compound; symmetry; case; functional; remark; result
GeSb2Se4; No. 160; neutral antisite selenium on the germanium sublattice, supercell of 28 atoms; rev-vdW-DF2; -; "average outward movement of the atoms coordinating the defect site 0.231 Å; greatest distance moved by any host atom 0.262 Å"
ordered Sc0.5Al0.5N; No. 166; neutral scandium vacancy, biaxial ε∥ = +2% in (0001) ({111} in cubic indices), 32 atoms/cell; LDA; -; "average outward movement of the atoms coordinating the defect site 0.104 Å; greatest distance moved by any host atom 0.112 Å"
Si4N4SO; Cm; neutral Si vacancy (4-fold site), 30-atom cell; PBE; -; "average outward movement of the atoms coordinating the defect site 0.152 Å; greatest distance moved by any host atom 0.377 Å"
MgCdZn4O6; P3m1; neutral Zn vacancy (site 3 of 4), 36-atom cell; PBE; -; "average outward movement of the atoms coordinating the defect site 0.335 Å; greatest distance moved by any host atom 0.378 Å"
Ga2AlP3; Imm2; neutral P-on-Al antisite, 30-atom cell; PBEsol; -; "average outward movement of the atoms coordinating the defect site 0.039 Å; greatest distance moved by any host atom 0.057 Å"
Si2GeC; No. 1; neutral antisite carbon on the silicon sublattice (site 4 of 6), supercell of 36 atoms; PBEsol; doubtful: the result may have an error that comes from the set-up or the analysis; average outward movement of the atoms coordinating the defect site -0.348 Å
GeSi4C; Imm2; neutral Si vacancy (site 1 of 4), 30-atom cell; PBEsol; -; "average outward movement of the atoms coordinating the defect site -0.432 Å; greatest distance moved by any host atom 0.546 Å"
SnGe4SiN8; No. 12; neutral antisite silicon on the germanium sublattice (4-fold site), supercell of 28 atoms; PBE; -; "average outward movement of the atoms coordinating the defect site -0.078 Å; greatest distance moved by any host atom 0.089 Å"